Simulation summary

Q: What does r2SCAN with HSE06 band edges give for the NbPt2/β-Ga2O3(001) contact (remark: this method failed its lab check)?
A: The n-type Schottky barrier height is 0.72 eV and the p-type Schottky barrier height is 3.47 eV.

Task: estimate the r2SCAN+rVV10 result for a Pt(111)/MgGeN2(100) junction (remark: this method failed a lab check: work of separation).
Answer: work of separation W_sep 2.53 J/m^2

Q: What does r2SCAN+rVV10 give for a monoclinic MoO2(10-1)/AlInP2(100) [zincblende (110)] junction?
A: The minimum interfacial distance is 1.67 Å and the interfacial dipole energy is -0.27 eV.

Task: estimate the r2SCAN+rVV10 with HSE06 band edges result for a NdHg(110) contact on Cu2GeS3(010) (remark: this method failed a lab check: a barrier's change between two metals on one substrate; 4f levels left out).
Answer: n-type Schottky barrier height 0.22 eV and p-type Schottky barrier height 1.01 eV

Task: estimate the r2SCAN with HSE06 band edges result for the Cd/Ge(110) contact.
Answer: n-type Schottky barrier height 0.69 eV and p-type Schottky barrier height -0.03 eV

Task: estimate the r2SCAN+rVV10 result for TiAl(101) on Ta-terminated ε-TaN-type TaN(0001).
Answer: interlayer distance at the interface 2.22 Å

Task: estimate the r²SCAN result for the crystalline IrNi/a-Al2O3 interface, with 7 interfacial O atoms per nm² (remark: a learned potential made the glass; this method failed its lab check).
Answer: EWF 6.272 eV

Task: estimate the r2SCAN+rVV10 with HSE06 band edges result for a ScNi2(111) contact on Ba2MgWO6(100) (remark: this method failed a lab check: a barrier's change between two metals on one substrate).
Answer: n-type Schottky barrier height 0.45 eV and p-type Schottky barrier height 3.84 eV